Simulation summary

We ran HSE06 on r²SCAN geometries on an In atom (bonded to 5 O; 3.42 Å from the defect) at an O vacancy holding two H (charge +2; as one H on metal and a hydroxyl; the missing O was bonded to 1 In, 1 Ga and 2 Zn; nearest metals Ga at 1.8 Å, In at 2.1 Å, Zn at 2.4 Å, Zn at 2.5 Å and In at 3.5 Å) in a-InGaZnO4 (cooling rate 270 K/ps) (remark: such values missed their lab check, which had only other elements; a learned potential made the glass) and found that its quadrupole coupling C_Q of ¹¹⁵In is -106 MHz.